DFT results

Formula  Symmetry  Case  Theory  Remark  Result
ordered Ga0.125Al0.875N  Cm  Cr_{i} center, ordered alloy, chemical potentials referenced to the elemental phases  r²SCAN with HSE06 band edges  a lower state may be missing; an unsure finite-size correction; not checked against measurements  formation energy with Fermi level in mid gap 6.13 eV; most stable charge with Fermi level in mid gap 2 e
rhombohedral GeTe  -  Cr_{i} center, each chemical potential set to the energy per atom of the pure element  HSE06 hybrid DFT  a lower state may be missing; a hybrid suits this metal reservoir poorly; not checked against measurements  formation energy with Fermi level in mid gap 0.92 eV; most stable charge with Fermi level in mid gap 1 e; formation energy with Fermi level at valence band top (charge +2) 0.51 eV; formation energy with Fermi level at valence band top (charge +1) 0.55 eV; formation energy with Fermi level at valence band top (charge 0) 1.27 eV
YAl3N4  Cm  Fe on Y's site, an ordered alloy, with the pure elements as reservoirs  r²SCAN with HSE06 band edges  not checked against measurements  formation energy with Fermi level in mid gap 1.88 eV; most stable charge with Fermi level in mid gap 0.00 e
diamond (C)  -  K_{i} center, each chemical potential set to the energy per atom of the pure element  HSE06 hybrid DFT  a lower state may be missing; not converged with the cell's size; not checked against measurements  formation energy with Fermi level in mid gap 28.07 eV; most stable charge with Fermi level in mid gap 1 e; formation energy with Fermi level at valence band top (charge +1) 25.42 eV; formation energy with Fermi level at valence band top (charge 0) 28.12 eV
rhombohedral BaTiO3  -  Hf_{Ti} center, each chemical potential set to the energy per atom of the pure element  HSE06 hybrid DFT  a hybrid suits this metal reservoir poorly; not checked against measurements  formation energy with Fermi level in mid gap -1.01 eV; most stable charge with Fermi level in mid gap 0.00 e; formation energy with Fermi level at valence band top (charge 0) -1.01 eV
ordered PbZr0.5Ti0.5O3  R3m  Mo_{Pb} center, Wyckoff 3a site with 9 O neighbours, mean distance 2.77 Å, chemical potentials set to the elemental phases  r²SCAN with HSE06 band edges  a lower state may be missing; not checked against measurements  formation energy with Fermi level in mid gap 0.46 eV; most stable charge with Fermi level in mid gap 3 e
zinc blende Ge0.5Si0.5  -  K_{Si} center, each chemical potential set to the energy per atom of the pure element  HSE06 hybrid DFT  not converged with the cell's size; not checked against measurements  formation energy with Fermi level in mid gap 4.31 eV; most stable charge with Fermi level in mid gap 0.00 e; formation energy with Fermi level at valence band top (charge +1) 3.93 eV; formation energy with Fermi level at valence band top (charge 0) 4.31 eV; formation energy with Fermi level at valence band top (charge -1) 5.05 eV
cubic ZnSe  -  W_{Zn} center, each chemical potential set to the energy per atom of the pure element  HSE06 hybrid DFT  a hybrid suits this metal reservoir poorly; not checked against measurements  formation energy with Fermi level in mid gap 4.25 eV; most stable charge with Fermi level in mid gap 1 e; formation energy with Fermi level at valence band top (charge +2) 1.90 eV; formation energy with Fermi level at valence band top (charge +1) 3.04 eV; formation energy with Fermi level at valence band top (charge 0) 4.91 eV
ζ-Nb2O5  -  P_{Nb} center, each chemical potential set to the energy per atom of the pure element  HSE06 hybrid DFT  a hybrid suits this metal reservoir poorly; not checked against measurements  formation energy with Fermi level in mid gap 3.85 eV; most stable charge with Fermi level in mid gap 0.00 e; formation energy with Fermi level at valence band top (charge +4) -2.13 eV; formation energy with Fermi level at valence band top (charge +2) 0.59 eV; formation energy with Fermi level at valence band top (charge 0) 3.85 eV; formation energy with Fermi level at valence band top (charge -2) 11.64 eV
InAl7N8  Cm  Ir on Al's site, an ordered alloy, on the 4b site with 4 N neighbours at a mean 1.90 Å, with the pure elements as reservoirs  r²SCAN with HSE06 band edges  not checked against measurements  formation energy with Fermi level in mid gap 7.42 eV; most stable charge with Fermi level in mid gap 0.00 e
B3 AlP  -  Ga_{Al} center, each chemical potential set to the energy per atom of the pure element  rev-vdW-DF2 with HSE06 band edges  not checked against measurements  formation energy with Fermi level in mid gap 0.52 eV; most stable charge with Fermi level in mid gap 0.00 e
zinc-blende InP  F-43m  Bi on In's site, with the pure elements as reservoirs  r²SCAN+rVV10 with HSE06 band edges  not checked against measurements  formation energy with Fermi level in mid gap 2.06 eV; most stable charge with Fermi level in mid gap 1 e
ZnInGaO4  R3m  Gd_{Ga} center, each chemical potential set to the energy per atom of the pure element  rev-vdW-DF2 with HSE06 band edges  the guest's 4f shell is frozen; not checked against measurements  formation energy with Fermi level in mid gap -2.40 eV; most stable charge with Fermi level in mid gap 0.00 e
cubic AlAs  -  Ni_{Al} center, each chemical potential set to the energy per atom of the pure element  HSE06 hybrid DFT  a hybrid suits this metal reservoir poorly; not checked against measurements  formation energy with Fermi level in mid gap 1.62 eV; most stable charge with Fermi level in mid gap -1 e; formation energy with Fermi level at valence band top (charge 0) 2.13 eV; formation energy with Fermi level at valence band top (charge -1) 2.67 eV; formation energy with Fermi level at valence band top (charge -2) 4.63 eV
LiNbO3-type LiTaO3  -  C_{Li} center, each chemical potential set to the energy per atom of the pure element  r²SCAN with HSE06 band edges  not checked against measurements  formation energy with Fermi level in mid gap 3.94 eV; most stable charge with Fermi level in mid gap 3 e
tetragonal PbTiO3  P4mm  Nb on Ti's site, with the pure elements as reservoirs  HSE06 hybrid DFT  a hybrid suits this metal reservoir poorly; not checked against measurements  formation energy with Fermi level in mid gap 0.75 eV; most stable charge with Fermi level in mid gap 1 e; formation energy with Fermi level at valence band top (charge +1) -0.82 eV; formation energy with Fermi level at valence band top (charge 0) 1.99 eV
YAG (Y3Al5O12)  Ia-3d  Ti_{Y} center, each chemical potential set to the energy per atom of the pure element  r²SCAN with HSE06 band edges  not checked against measurements  formation energy with Fermi level in mid gap 2.84 eV; most stable charge with Fermi level in mid gap 1 e
ScAl7N8  Cm  O on N's site, an ordered alloy, on the 2a site with 3 Al + 1 Sc neighbours at a mean 1.92 Å, with the pure elements as reservoirs  r²SCAN with HSE06 band edges  not checked against measurements  formation energy with Fermi level in mid gap -2.79 eV; most stable charge with Fermi level in mid gap 1 e
alpha-BeO  -  As_{Be} center, each chemical potential set to the energy per atom of the pure element  rev-vdW-DF2 with HSE06 band edges  not checked against measurements  formation energy with Fermi level in mid gap 9.66 eV; most stable charge with Fermi level in mid gap 1 e
zinc blende GaSb  F-43m  La_{Ga} center, each chemical potential set to the energy per atom of the pure element  r²SCAN+rVV10 with HSE06 band edges  an unsure finite-size correction; not converged with the cell's size; not checked against measurements  formation energy with Fermi level in mid gap -0.18 eV; most stable charge with Fermi level in mid gap 0.00 e
2H-WSe2  -  H_{Se} center, each chemical potential set to the energy per atom of the pure element  rev-vdW-DF2 with HSE06 band edges  not checked against measurements  formation energy with Fermi level in mid gap 2.73 eV; most stable charge with Fermi level in mid gap 0.00 e
alpha-Al2O3  -  Si_{i} center, each chemical potential set to the energy per atom of the pure element  HSE06 hybrid DFT  a lower state may be missing; not checked against measurements  formation energy with Fermi level in mid gap 6.37 eV; most stable charge with Fermi level in mid gap 4 e; formation energy with Fermi level at valence band top (charge +4) -9.85 eV; formation energy with Fermi level at valence band top (charge +3) -5.72 eV; formation energy with Fermi level at valence band top (charge +2) -1.27 eV; formation energy with Fermi level at valence band top (charge 0) 10.65 eV
cubic GaP  -  B_{Ga} center, each chemical potential set to the energy per atom of the pure element  r²SCAN with HSE06 band edges  not checked against measurements  formation energy with Fermi level in mid gap 1.35 eV; most stable charge with Fermi level in mid gap 0.00 e
diamond cubic Si  Fd-3m  Pd_{i} center, each chemical potential set to the energy per atom of the pure element  HSE06 hybrid DFT  a lower state may be missing; a hybrid suits this metal reservoir poorly; not checked against measurements  formation energy with Fermi level in mid gap 0.44 eV; most stable charge with Fermi level in mid gap 0.00 e; formation energy with Fermi level at valence band top (charge 0) 0.44 eV
2H-MoS2  -  Ti_{Mo} center, each chemical potential set to the energy per atom of the pure element  HSE06 hybrid DFT  a hybrid suits this metal reservoir poorly; not checked against measurements  formation energy with Fermi level in mid gap -0.90 eV; most stable charge with Fermi level in mid gap -1 e; formation energy with Fermi level at valence band top (charge -1) -0.17 eV; formation energy with Fermi level at valence band top (charge -2) 0.66 eV
wurtzite InN  P63mc  Hf on In's site, with the pure elements as reservoirs  rev-vdW-DF2 with HSE06 band edges  an unsure finite-size correction; not checked against measurements  formation energy with Fermi level in mid gap -4.87 eV; most stable charge with Fermi level in mid gap 1 e
hexagonal BN  -  Li_{i} center, each chemical potential set to the energy per atom of the pure element  r²SCAN+rVV10 with HSE06 band edges  a lower state may be missing; not checked against measurements  formation energy with Fermi level in mid gap -0.07 eV; most stable charge with Fermi level in mid gap 1 e
gamma-InSe  -  Ge_{Se} center, Wyckoff 3a site with 3 In neighbours, mean distance 2.65 Å, chemical potentials set to the elemental phases  HSE06 hybrid DFT  not checked against measurements  formation energy with Fermi level in mid gap 2.99 eV; most stable charge with Fermi level in mid gap 0.00 e; formation energy with Fermi level at valence band top (charge 0) 2.99 eV; formation energy with Fermi level at valence band top (charge -1) 3.64 eV; formation energy with Fermi level at valence band top (charge -2) 4.76 eV
alpha-GeSe  -  Zn_{Ge} center, each chemical potential set to the energy per atom of the pure element  rev-vdW-DF2 with HSE06 band edges  not checked against measurements  formation energy with Fermi level in mid gap -0.09 eV; most stable charge with Fermi level in mid gap 0.00 e
CuAu-ordered Ga0.5Al0.5As  P-4m2  Mo_{Al} center, ordered alloy, chemical potentials referenced to the elemental phases  HSE06 hybrid DFT  a hybrid suits this metal reservoir poorly; not checked against measurements  formation energy with Fermi level in mid gap 3.11 eV; most stable charge with Fermi level in mid gap 1 e; formation energy with Fermi level at valence band top (charge +1) 2.19 eV; formation energy with Fermi level at valence band top (charge 0) 3.15 eV; formation energy with Fermi level at valence band top (charge -1) 4.73 eV
β-SiC  -  Zn_{i} center, each chemical potential set to the energy per atom of the pure element  r²SCAN with HSE06 band edges  a lower state may be missing; not checked against measurements  formation energy with Fermi level in mid gap 5.38 eV; most stable charge with Fermi level in mid gap 2 e
t-HfO2  -  La_{Hf} center, each chemical potential set to the energy per atom of the pure element  rev-vdW-DF2 with HSE06 band edges  not checked against measurements  formation energy with Fermi level in mid gap 1.39 eV; most stable charge with Fermi level in mid gap -1 e